Computed values

Q: What does GAM give for LiCuAg3Zn4 in Imm2 (+1% biaxial strain in the (010) plane)?
A: The density of electronic states g(E) within roughly 0.2 eV on either side of the Fermi level is 0.278 states/eV per atom, the energy relative to the unstrained structure is 1.297 meV atom⁻¹ and the direction-averaged in-plane stress σip (positive for tension) is 1.510 GPa.

Task: estimate the PBEsol result for Re2IrNi3Ga2 in P-4m2 (on the lattice of Mn2IrNi3Ga2).
Answer: density of electronic states g(E) within roughly 0.2 eV on either side of the Fermi level 1.024 states/eV per atom

Task: estimate the LAK result for PtCuAl in Imma.
Answer: density of electronic states g(E) within roughly 0.2 eV on either side of the Fermi level 0.362 states/eV per atom

Task: estimate the r²SCAN result for TaTiCo3Cu in R3m (remark: doubtful: the cells may be in different spin or electronic states, so their differences needn't come from the stated change).
Answer: density of electronic states g(E) within roughly 0.2 eV on either side of the Fermi level 1.130 states/eV per atom

Q: What does optPBE-vdW give for Sc4IrCo in P4/mmm (remark: doubtful)?
A: The density of electronic states g(E) within roughly 0.2 eV on either side of the Fermi level is 0.881 states/eV per atom.

Q: What does optB88-vdW give for Al4Co5 in I4/mmm?
A: The density of electronic states g(E) within roughly 0.2 eV on either side of the Fermi level is 1.054 states/eV per atom, the near-EF spin polarization is -50.75 % and the highest spin moment of any atom is 1.152 μ_B.

Q: What does r²SCAN give for CrSi (chromium monosilicide) in P2_1/c (-3% uniaxial strain along [100])?
A: The density of electronic states g(E) within roughly 0.2 eV on either side of the Fermi level is 0.564 states/eV per atom, the energy relative to the unstrained structure is 12.89 meV atom⁻¹ and the uniaxial normal stress (compression negative) is -11.93 GPa.

Task: estimate the r²SCAN+rVV10 result for body-centered cubic molybdenum.
Answer: density of electronic states g(E) within roughly 0.2 eV on either side of the Fermi level 0.566 states/eV per atom and average Fermi velocity 8.420 10⁵ m/s

Task: estimate the r²SCAN result for Fe4SnC2Se in P-6m2.
Answer: density of electronic states g(E) within roughly 0.2 eV on either side of the Fermi level 0.669 states/eV per atom, near-EF spin polarization -31.17 % and highest spin moment of any atom 2.727 μ_B

Task: estimate the rev-vdW-DF2 result for WNbS4 in P-6m2.
Answer: density of electronic states g(E) within roughly 0.2 eV on either side of the Fermi level 0.455 states/eV per atom

Task: estimate the LAK result for Rb2Sc2Sb2S in I4/mmm (on the lattice of Rb2Sc2Bi2S).
Answer: density of electronic states g(E) within roughly 0.2 eV on either side of the Fermi level 0.177 states/eV per atom

Q: What does rev-vdW-DF2 give for WAl8 in I4/mmm (+2% biaxial strain in the (001) plane, other dimensions held)?
A: The density of electronic states g(E) within roughly 0.2 eV on either side of the Fermi level is 0.494 states/eV per atom.